Calculated properties

The reaction O-H* + Ru(chd)(CO)3 → O-Ru(CO)3(chd·H)* (Ru(chd)(CO)3 = tricarbonyl(1,3-cyclohexadiene)ruthenium) at a full inhibitor layer of (dimethylamino)trimethylsilane (bound by SiMe3(NMe2) + H* → SiC3H9* + C2H7N; 2.8 per nm²) on amorphous SiO2 with 4.1 OH/nm² (simulation cell cross-section 1.45 nm²) was studied in HSE06-D3(BJ)//r²SCAN+rVV10 (remark: not checked against measurements; from a constrained structure, not a true saddle; one patch of a glass that a learned potential made; the slab has a lower form), where its transition-state energy (relative to the separated reactants) equals 4.37 eV, its activation barrier (from the adsorbed state) equals 4.94 eV and its shift of the transition-state energy by the inhibitor (inhibited less uninhibited surface, each at its best site) equals 4.51 eV.